Simulation summary

- ReRh, (110) film, about 10 Å thick ({100} on the underlying cubic axes): PW91 work function Φ 4.93 eV
- (101)-oriented CaCo2As2 surface [I4/mmm], 7.5 Å slab: LDA work function Φ 4.70 eV